First-principles data

When WMoPt4 in P4/mmm, tetragonal (+1.6% uniaxial strain along [001]) is calculated with PBEsol+SOC, the calculated E_gap is 0.00 eV.